Computed values

Formula; Case; Method; Remark; Integrated spin density in charge state -2 [μ_B]; Shortest O-Si distance across the vacancy in charge state -2 [Å]
vacancy on the C site near the SiO₂-on-4H-SiC(11̄00) interface; 1-O, 3-Si bonded site in 4H-SiC, 0.2 Å from interface 2; DFT-HSE06; "one site in one model; the defect moves or rebonds away from this site"; 0.00; 1.67